Computed values

compound, system, method, remark, result
unsupported 2-cation-layer (100) slab cleaved from ferroelectric o-ZrO2 (Pca21), "without surface passivation, polar axis along [001]", r2SCAN+rVV10, "this method missed its lab check; the film left that phase as it relaxed, and what it became depends on the search", "expansion (+) or contraction (−) of the 1–2 cation layer spacing relative to bulk (numbering starts at the outermost layer, both faces averaged) 1.4 %"
Pbcn HfO2 (101) slab in vacuum (3 cation layers), "pristine surface, indexed using lattice parameters 4.9, 5.7 and 5.2 Å", r2SCAN+rVV10, "this method missed its lab check; the film left that phase as it relaxed, and what it became depends on the search", "expansion (+) or contraction (−) of the 1–2 cation layer spacing relative to bulk (numbering starts at the outermost layer, both faces averaged) -6.6 %"
a free-standing (110) film of 6 cation layers cut from tetragonal (P42/nmc) Hf0.5Zr0.5O2, "indexed on a 3.6 × 3.6 × 5.2 Å cell, Hf and Zr in alternate planes, with 1 H2O taken up on each face per 26 Å² cell", r2SCAN+rVV10, not checked against measurements; it may have no barrier to the lower form; only metastable, "expansion (+) or contraction (−) of the 1–2 cation layer spacing relative to bulk (numbering starts at the outermost layer, both faces averaged) 1.1 %; expansion (+) or contraction (−) of the 2–3 cation layer spacing relative to bulk (numbering starts at the outermost layer, both faces averaged) -0.6 %; expansion (+) or contraction (−) of the 3–4 cation layer spacing relative to bulk (numbering starts at the outermost layer, both faces averaged) 1.5 %"